First-principles data

[r²SCAN+rVV10] Fm-3m ZrN(100) on P63/mmc Nb2AlC(0001): work of separation per unit area = 2.79 J m-2, shortest distance across the interface = 2.74 angstrom, Φ(ZrN) − Φ(Nb2AlC) = -2.71 eV
[r²SCAN+rVV10] Pt (001) in contact with orthorhombic perovskite-type CaTiO3 (100) (remark: this method failed a lab check: a work of adhesion's change between two substrates): interface separation energy = 1.21 J m-2, work of adhesion (limited to the metal's work of cohesion) = 1.21 J m-2, θc = 121 degrees
[r²SCAN with HSE06 band edges] ZrSi2/BeTe (110) interface (remark: this method failed a lab check: a barrier's change between two contacts on one III–V crystal; this method failed a lab check: a barrier's change between two nitrides or other such compounds on Si or Ge): electron injection barrier = 1.87 eV, hole injection barrier = 0.541 eV
[r²SCAN+rVV10] P-3m1 CaI2(0001) on C2/m NiPS3(001): work of separation per unit area = 0.195 J m-2, shortest distance across the interface = 3.71 angstrom, interface dipole barrier = -0.0273 eV
[HSE06 + spin-orbit coupling] Al0.6875Ga0.3125P0.625Sb0.375/AlP on GaAs(001): CBO (AlP relative to Al0.6875Ga0.3125P0.625Sb0.375) = -0.482 eV, VBO (Al0.6875Ga0.3125P0.625Sb0.375 relative to AlP) = 0.959 eV, calculated Eg(Al0.6875Ga0.3125P0.625Sb0.375) = 1.41 eV, calculated Eg(AlP) = 1.89 eV
[r²SCAN+rVV10] P4mm PbTiO3 (100)/P4_2/nmc HgI2 (001) interface: work of separation per unit area = 0.272 J m-2, shortest distance across the interface = 3.16 angstrom, interface dipole barrier = 0.127 eV
[r²SCAN+rVV10 with HSE06 band edges] P6_3mc InN (10-10)/Cmcm InVO4 (011): VBO (InN relative to InVO4) = 3.07 eV, CBO (InN relative to InVO4) = -0.895 eV
[hybrid DFT (HSE06)] LiZn2InO4 [R-3m]: calculated bandgap = 2.93 eV